{"formula": "tetragonal TiSiC2", "sg": "#115", "case": "5 GPa", "xc": "PET-OMat-S (machine-learned potential)", "average volume per atom [Å3/atom]": 11.6}